At the r²SCAN+rVV10 level, NiRhTa5V [P1, triclinic] (P1 order with 58% unlike pairs) (remark: doubtful: it includes the strain energy of another functional's geometry) shows an energy relative to the Pmm2 order of 3.444 meV/atom.
According to HSE06, Ag2BaGeSSe3 [P1, triclinic] has a theoretical smallest direct gap of 1.432 eV and a hole mass (harmonic mean over directions) of 0.401 m_e.
According to PET-OMat-S (machine-learned potential), AuHfNi4 [F-43m, cubic] has a volume of 13 Å³/atom.
According to HSE06, Cd3S3TeZn [P3m1, trigonal] (+1% uniaxial strain along [11-20]) has a theoretical smallest direct gap of 0.623 eV.